conversion of adsorbed CCHCCH2O and adsorbed oxygen into adsorbed CCHCCHO and adsorbed OH on Ru(10-11)
functional: optB88-vdW//rev-vdW-DF2
remark: not checked against measurements
energy of reaction with all species adsorbed separately: 0.24 eV

the reaction Mo(C6H6)2* → Mo(cyclo[CCHCHCHCHCH])(C6H6)* + H* on Mo(110) precovered with 11.4 O per nm², 1.75 nm² cell
functional: optB88-vdW//rev-vdW-DF2
remark: this method puts whole depositions too far uphill; includes a transfer of charge that depends on the cell, and is probably overstated; the layer rearranges into a higher form than its reference, and a lower one may exist; the layer has a lower arrangement that the search missed
energy of reaction with all species adsorbed separately: -1.15 eV